First-principles data

We ran PBE on tetragonal Mn2TeO6 (P4_2/mnm, #136) and found that its calculated energy band gap is 0.14 eV.
We ran PBE on orthorhombic LiPdSn2Bi2 (F222, #22) and found that its net spin moment is 0.00 μB/atom.